DFT results

[DFT (r2SCAN)] TaNb6Ga (Pm-3): absorption of a small sphere in water (400 to 700 nm) = 12 μm²/μm³, absorption of a small sphere in water (700 to 1350 nm) = 3.2 μm²/μm³
[DFT (r2SCAN)] PtAg3Au12 (P4/mmm): absorption of a small sphere in water (400 to 700 nm) = 30 μm²/μm³, absorption of a small sphere in water (700 to 1350 nm) = 2.2 μm²/μm³
[DFT (r2SCAN)] SrCaAgIn (F-43m): absorption of a small sphere in water (400 to 700 nm) = 29 μm²/μm³, absorption of a small sphere in water (700 to 1350 nm) = 12 μm²/μm³
[DFT (r2SCAN)] La2Pd6Au (P-3m1): absorption of a small sphere in water (400 to 700 nm) = 15 μm²/μm³, absorption of a small sphere in water (700 to 1350 nm) = 4.2 μm²/μm³